First-principles data

We ran HSE06 + one-dimensional multiphonon theory on Va_Al in θ-Al2O3 in C2/m (Al sublattice position coordinated by 4 O atoms, mean separation 1.77 Å, total spin magnetization 3 μB (charge state 0), 2 μB (charge state -1)) (remark: the spin is unsure; from an extrapolated curve; near or past the s-wave limit, so it only shows fast capture; such values missed their lab check badly, and real capture can be far faster) and found that its hole capture cross section by direct multiphonon emission at room temperature for the defect in charge state -1 is 4.2e-13 cm², its hole capture cross section by direct multiphonon emission at 150 K for the defect in charge state -1 is 8.8e-13 cm², its hole capture cross section by direct multiphonon emission at 450 K for the defect in charge state -1 is 2.5e-13 cm², its direct multiphonon hole capture coefficient at room temperature for the defect in charge state -1 is 1.9e-06 cm³/s and its activation energy of the hole capture cross section near 300 K for charge state -1 is -0.03 eV.